With PBEsol, we obtain for trigonal Pb2SnS2Te [P-3m1] a theoretical bandgap energy of 0.00 eV.

Calculations on SrB2PbO6 [R-3] (+3% biaxial strain in the (0001) plane, other dimensions held) with r²SCANh yield a theoretical bandgap energy of 3.11 eV.

With PBEsol, we obtain for tetragonal Ti4Ru2NiAl9 [P4mm] (+3% uniaxial deformation along [001], cell otherwise fixed) a theoretical bandgap energy of 0.00 eV.

Calculations on tetragonal CdSnTe2 [P4/mmm] with HSEsol yield a theoretical bandgap energy of 0.00 eV.

With PBEsol, we obtain for NpAsTe [P4/nmm] a theoretical bandgap energy of 0.00 eV.

With HSE06, we obtain for tetragonal GdSc2ZnN [P4/mmm] (7.5 GPa) a theoretical bandgap energy of 0.00 eV.

Calculations on PbPtO4 [P2/m] (on the lattice of SnPtO4) with PBEsol yield a theoretical bandgap energy of 0.24 eV.

Calculations on alpha-dimagnesium tricarbide with HSE06 yield a theoretical bandgap energy of 2.45 eV.

Calculations on CoIrSb2O8 [P-1] (+1.5% biaxial strain in the (010) plane) with MGGAC yield a theoretical bandgap energy of 0.00 eV.

Calculations on tetragonal Rb2TiWN4 [I-4] (+1% (001) biaxial strain) with SCAN+rVV10 yield a theoretical bandgap energy of 2.02 eV.

With HSE06, we obtain for trigonal SrZrTeO6 [P312] (9 GPa) a theoretical bandgap energy of 4.82 eV.

Calculations on tetragonal TiCo2P2 [I4/mmm] with r2SCAN yield a theoretical bandgap energy of 0.00 eV.

With OFR2, we obtain for NbTiSn2Se8 [C2/m] a theoretical bandgap energy of 0.00 eV.

With HSE06, we obtain for monoclinic Cu2SiTe3 [Cm] a theoretical bandgap energy of 0.00 eV.

With HISS, we obtain for monoclinic Mo5Cu2 [C2/m] a theoretical bandgap energy of 0.00 eV.

With PBEsol+DMFT, we obtain for L12 FePt3 (+1.6% uniaxial deformation along [111], cell otherwise fixed) (remark: not the ground state) a theoretical bandgap energy of 0.00 eV.

With HSE06, we obtain for WS3 [Pm-3m] (+0.5% uniaxial strain along [111]) a theoretical bandgap energy of 0.00 eV.

With SOGGA, we obtain for triclinic C8H10N2O6 [P1] (under uniaxial strain of +2.4% in the [100] direction) a theoretical bandgap energy of 2.58 eV.

With r²SCANh, we obtain for K2PbCd2Te4 [C2/m] a theoretical bandgap energy of 1.91 eV.

Calculations on Ag2ZnI4 [Aem2] with r²SCAN50 yield a theoretical bandgap energy of 5.02 eV.

Calculations on A15 trimolybdenum silicide [Pm-3n] with PBEsol+DMFT yield a theoretical bandgap energy of 0.00 eV. Measurements on Mo3Si (Pm-3n) find a band gap of 0 eV (a metal, no gap).

With HSE06, we obtain for monoclinic Sc3AsS3 [Cm] a theoretical bandgap energy of 2.48 eV.

With vdW-DF2, we obtain for KInBiH [P3m1] a theoretical bandgap energy of 0.00 eV.

With LDA+SOC, we obtain for tetragonal Ta2Ru4CoNi [P4/mmm] a theoretical bandgap energy of 0.00 eV.

With r²SCANh, we obtain for cubic Ti4IrRh3As4 [P-43m] (lattice fixed to that of Hf4IrRh3As4) a theoretical bandgap energy of 1.61 eV.

Calculations on Cr3Si [Pm-3n] (+2% biaxial strain in the (001) plane) with SCAN yield a theoretical bandgap energy of 0.00 eV. Measurements on unstrained Cr3Si (A15, Pm-3n) find a band gap of 0 eV (metallic, no gap).

With PBEsol, we obtain for orthorhombic Li3TaNb2Co3Al3 [Imm2] (33% unlike-species pairs, Imm2 ordering) a theoretical bandgap energy of 0.00 eV.

With HSE06, we obtain for scheelite-type SrZnF4 a theoretical bandgap energy of 7.56 eV.

With r2SCAN, we obtain for tetragonal Pd6CoSi7 [P4/mmm] (lattice fixed to that of Ni6CoSi7) a theoretical bandgap energy of 0.00 eV.

With M05-2X, we obtain for orthorhombic CSi5 [C222] a theoretical bandgap energy of 2.42 eV.

With HSE06, we obtain for tetragonal Ir5Ni3 [I-4m2] a theoretical bandgap energy of 0.00 eV.

With r2SCAN, we obtain for CrAu6In [P4/mmm] (spins alternating (001) planes) a theoretical bandgap energy of 0.00 eV.